DFT results

Task: estimate the r²SCAN+rVV10 result for Ba8 Pt1 Rh2 (C2/m, #12).
Answer: exfoliation energy per unit area 36.6 meV Å⁻², energy cost per atom of exfoliating a layer 222 meV per atom, monolayer density of states at the Fermi level 0.79 per eV per atom, monolayer work function 2.53 eV and layer thickness between outermost atomic planes 4.59 Å

Q: What does r2SCAN meta-GGA give for a (100)-oriented Ba1 P2 Pd2 surface (P4/mmm, #123) (outermost layer BaPd, subsurface PdP2)?
A: The work function Φ is 2.94 eV.

Q: What does r²SCAN with HSE06 band edges give for Sr vacancy in Sr2ZrO4 (Pbam)?
A: The ZPL of the conduction-band-to-defect transition (initial charge state -1) is 3.95 eV, the relaxation energy for electron capture in charge state -1 is 1.35 eV, the average vibrational quantum for electron capture by a centre of charge -1 is 44 meV, the Huang–Rhys factor (lower bound) for electron capture in the -1 charge state is 30.6, the classical electron capture barrier ΔEb (initial charge -1) is 1.26 eV and the emission maximum assuming radiative electron capture by a center of charge -1 is 2.60 eV.

Task: estimate the CCSD(T) embedded in RPA+ result for B interstitial migration in Ga2O3 (gallium sesquioxide) (β-phase, q = +3) (remark: this method missed its lab check).
Answer: migration energy Em parallel to [0 1 0] 1.20 eV

Q: What does r²SCAN+rVV10 give for a neutral Ti vacancy in 1T-TiS2 (P-3m1) (Ti-rich)?
A: The Δμ_tot is 0.0 Bohr magnetons.

Task: estimate the r²SCAN+rVV10 result for a (110)-oriented As1 Hg1 S3 Tl1 surface (Cmce, #64) (outermost layer Tl, subsurface S and 2 S).
Answer: Δz of surface Tl (positive away from the slab center) 0.13 Å

Task: estimate the HSE06 hybrid DFT result for a native Ag interstitial in AgBiS2 (silver bismuth sulphide) (R-3m, #166).
Answer: trap level Et − Ev (+/0) 1.11 eV and trap depth Ec − Et (+/0) 0.00 eV

Task: estimate the r2SCAN meta-GGA result for Gd1 O24 Y15 (C2, #5).
Answer: E_hull 0.0 meV per atom, E_coh per atom 7.21 eV per atom and density 5.19 g/cm³

Q: What does r²SCAN with HSE06 band edges give for a Mg atom occupying an Y lattice site in As1 O1 Y1 Zn1 (P4/nmm, #129) (under the most favorable growth conditions for the defect)?
A: The ΔHf (EF = E_VBM + Eg/2) is 0.63 eV.

Q: What does r2SCAN meta-GGA give for the (121) surface of MnPd4 (I4/m) (ending in MnPd4 over MnPd4)?
A: The work function Φ is 4.92 eV.

Task: estimate the RPA+ on r²SCAN's orbitals result for H interstitial migration in AlAs (aluminium arsenide) (zinc-blende, q = -1).
Answer: ΔEm for three-dimensional migration 1.31 eV

Task: estimate the r2SCAN meta-GGA result for a (110)-oriented Cr3 Si4 surface (I4/mmm, #139) (outermost layer Cr3 Si4, subsurface Cr3 Si4).
Answer: surface energy γ 1.93 J m-2

Q: What does r2SCAN meta-GGA give for the (100) surface of Ag3PS4 (silver orthothiophosphate) (Pmn21, #31) (outermost layer AgS, subsurface AgPS2)?
A: The surface energy γ is 0.32 J m-2.

Q: What does HSE06 hybrid DFT give for In on Si's site next to S on Si's site in diamond cubic Si (Fd-3m) (remark: shallow levels aren't counted)?
A: The highest charge state in which the defect is stable is 1 e and the most negative thermodynamically stable charge state is 0 e.

Q: What does r²SCAN with HSE06 band edges give for an O atom occupying a N lattice site in Mg2 N3 V1 (Cmc21, #36) (8b (0.15, 0.18, 0.58)) (remark: further charges may be stable)?
A: The 0–0 transition energy for hole capture starting from charge state 0 is 2.29 eV, the dFC (hole capture, initial charge state 0) is 0.54 eV, the mean phonon energy ħω for hole capture at q = 0 is 87 meV, the lower bound on the Huang–Rhys factor S for hole capture in charge state 0 is 6.2, the classical activation energy for non-radiative capture of a hole by the defect with charge 0 is 1.41 eV and the emission peak energy for radiative hole capture in charge state 0 is 1.75 eV.

Task: estimate the r²SCAN with HSE06 band edges result for a Mo-on-Y antisite defect in Y2Mo3O12 (yttrium molybdate) (Pba2, #32) (4c lattice site at (0.19, 0.5, 0.47) in reduced coordinates).
Answer: unpaired-spin count for q = +3 0.00, unpaired-spin count for q = +2 1, unpaired-spin count for q = +1 2 and unpaired-spin count for q = 0 3

Task: estimate the HSE06 hybrid DFT result for a Mg atom occupying a La lattice site in La2Zr2O7 (lanthanum zirconium oxide) (Fd-3m, #227).
Answer: trap level Et − Ev (2+/+) 0.61 eV, trap depth Ec − Et (2+/+) 5.00 eV, trap level Et − Ev (+/-) 0.85 eV and trap depth Ec − Et (+/-) 4.75 eV

Q: What does r2SCAN meta-GGA give for Ga on Al's site next to Zr on Al's site in alpha-Al2O3 (R-3c)?
A: The trap level Et − Ev (+/-) is 5.27 eV.

Task: estimate the r2SCAN meta-GGA result for a dilute Mn solute in Co3Ru (P-6m2) (remark: it replaces Ru).
Answer: enthalpy of solution at saturation 0.15 eV, change in volume on solute incorporation -1.3 Å³ per solute atom and magnetic moment of the solute atom 3.1 Bohr magnetons

Q: What does r2SCAN meta-GGA give for a neutral In vacancy in antiperovskite Sc3InC (Pm-3m) (In-rich)?
A: The defect formation energy without geometry optimisation is 4.45 eV.

Task: estimate the DD-RSH-CAM result for an O vacancy defect in Bi14 O36 Se5 (C2, #5) (4c lattice site at (0.23, 0.22, 0.31) in reduced coordinates) (remark: further charges may be stable).
Answer: trap level Et − Ev (2+/0) 3.35 eV and trap depth Ec − Et (2+/0) 1.39 eV

Q: What does r²SCAN with HSE06 band edges give for a Fe atom occupying a Zn lattice site in ordered Cd0.125Zn0.875Se (F-43m, #216) (24g (0.0, 0.25, 0.25))?
A: The unpaired-spin count for q = +1 is 5 and the unpaired-spin count for q = 0 is 4.

Task: estimate the r²SCAN+rVV10 with HSE06 band edges result for a native Ge interstitial in high-temperature germanium disulphide (remark: further charges may be stable).
Answer: 0–0 transition energy for hole capture starting from charge state +1 1.92 eV, dFC (hole capture, initial charge state +1) 0.37 eV, mean phonon energy ħω for hole capture at q = +1 27 meV, lower bound on the Huang–Rhys factor S for hole capture in charge state +1 13.8, classical activation energy for non-radiative capture of a hole by the defect with charge +1 1.63 eV and emission peak energy for radiative hole capture in charge state +1 1.55 eV

Q: What does r²SCAN with HSE06 band edges give for a N atom occupying an O lattice site in YOF (yttrium oxide fluoride) (P21/c, #14)?
A: The FWHM at 300 K of the luminescence from electron capture by a centre of charge 0 is 0.70 eV.